According to DFT-r2SCAN, Al12 Ba1 O19 (P63mc) has a shear elastic modulus of 128 GPa and a Young modulus of 318 GPa.

According to DFT-r2SCAN, the (10-14) surface plane of nordenskiöldine (CaSn(BO3)2) has a γ_surf of 0.9 J m-2.

At the r²SCAN+rVV10 level, the (10-12) surface of LiBaSb (P63/mmc) shows a γ_surf of 0.7 J m-2.

At the DD-r²SCANH level, monoclinic scandium oxyfluoride shows a theoretical bandgap energy of 7.9 eV.